When t-Te (+1.5% equibiaxial strain in (0001)) is calculated with PBEsol+D3, the lowest zone-centre optic mode frequency (negative when imaginary) is 65.86 cm⁻¹.